Calculated properties

When Au1 Cs1 Sb1 in #194 is calculated with r2SCAN, the density is 6.73 g/cm³, the cohesive energy is 2.67 eV/atom and the states at Fermi level is 0.64 per eV per atom.
When Cu1 Ni1 O2 in #12 is calculated with HSE06, the largest atomic moment is 1.68 μB and the magnetisation is 0.00 T.
When Mn2SiO5 in C2/c is calculated with r²SCAN+U, the magnetic moment is 1.00 μB/atom.
We ran r²SCAN+rVV10 on Tb1 Te5 Tl4 in #166 and found that its energy above competing phases is 59 meV/atom and its states at Fermi level is 0.41 per eV per atom.
We ran r2SCAN on Al1 Cu4 F15 K4 in #83 and found that its largest atomic moment is 0.73 μB, its magnetisation is 0.00 T and its lead of parallel spins over the best other order is -58 meV per magnetic atom.
We ran r²SCAN+rVV10 on Au1 Br4 Na1 in #2 and found that its density is 4.99 g/cm³, its energy above competing phases is 19 meV/atom and its cohesive energy is 2.51 eV/atom.
When Cl1 Mg2 P1 in #122 is calculated with HSE06, the calculated least direct gap is 2.92 eV.
We ran PBE on La1 Ni1 Pt4 in #187 and found that its bulk modulus is 172 GPa.
When Ba1 Mg2 Sn2 in #129 is calculated with r2SCAN, the volume is 29.2 Å³/atom.
We ran r2SCAN on B2 Fe2 Ti1 W1 in #189 and found that its density is 9.76 g/cm³, its energy above competing phases is 85 meV/atom, its cohesive energy is 6.20 eV/atom and its states at Fermi level is 0.41 per eV per atom.
When P2 W3 in #115 is calculated with r2SCAN, the magnetic moment is 0.00 μB/atom.
We ran r²SCAN+U, by a search for non-collinear orders on Mn3 O4 Sr1 in #121 and found that its net moment with spins free to turn is 0.44 μB per formula unit.
When lutetium hafnate in #1 is calculated with HSE06, the formation energy is -3.64 eV/atom.
We ran r2SCAN on Mo2 Si6 V1 in #139 (nonmagnetic calculation) and found that its bulk modulus is 208 GPa.
We ran r²SCAN+rVV10 on Cs2HgPdCl6 in I4/mmm and found that its magnetic moment is 0.00 μB/atom.
We ran r2SCAN on Hf6 Ir8 Ni8 Si7 in #225 and found that its formation energy is -0.88 eV/atom.
We ran r²SCAN linear response on sodium nickel fluoride in #221 and found that its magnon bandwidth by linear response is 127 meV, its Curie-Weiss temperature by linear response is -468 K and its magnon speed by linear response is 44.0 km/s. When NaNiF3 (orthorhombic, Pnma) is measured, the Curie-Weiss temperature is -280 K.
When Cs1 Fe1 O5 U1 in #164 is calculated with PBEsol, the volume is 17.9 Å³/atom.
When ZnBeS2 in Cm is calculated with HSE06, the calculated least direct gap is 4.71 eV.
We ran r2SCAN on Ir1 Rh1 Te4 in #31 and found that its density is 9.13 g/cm³, its energy above competing phases is 22 meV/atom, its cohesive energy is 3.99 eV/atom and its states at Fermi level is 0.30 per eV per atom.
When γ′-tetranickel nitride is calculated with r2SCAN, the density is 8.16 g/cm³ and the energy above competing phases is 94 meV/atom.
When H4 Mg4 Ni1 Si1 in #25 is calculated with HSE06, the calculated least direct gap is 1.22 eV.
We ran PBE on Sm1 Tl1 in #63 and found that its density is 9.65 g/cm³, its energy above competing phases is 34 meV/atom and its states at Fermi level is 1.02 per eV per atom.
When As4 Br5 Cs7 Fe4 in #123 is calculated with r2SCAN, the largest atomic moment is 2.96 μB, the magnetisation is 0.00 T, the size of the spin polarisation at Fermi level is 0.0 % and the lead of parallel spins over the best other order is -389 meV per magnetic atom.
We ran r²SCAN+U+rVV10 on LiMnPO4·3H2O in #159 and found that its volume is 8.0 Å³/atom.
We ran PBE on Pt1 Te3 Y2 in #156 and found that its formation energy is -1.23 eV/atom.
When Na1 Sb1 Sr1 in #189 is calculated with r2SCAN, the volume is 31.9 Å³/atom.
We ran r2SCAN on O4 Re1 Tc1 in #13 and found that its shear modulus is 159 GPa and its Young's modulus is 400 GPa.
We ran PBE+U on Fe2 Li3 O5 in #12 and found that its magnetic moment is 0.00 μB/atom.
We ran r²SCAN+U on Mn2InSbO6 in R3 and found that its volume is 11.9 Å³/atom.
We ran r²SCAN+U on Mn3Cl8 in C2/m and found that its largest atomic moment is 4.38 μB, its magnetisation is 0.00 T and its lead of parallel spins over the best other order is -4 meV per magnetic atom.
When Tl2NiPdF6 in Fm-3m is calculated with PBE, the volume is 15.3 Å³/atom.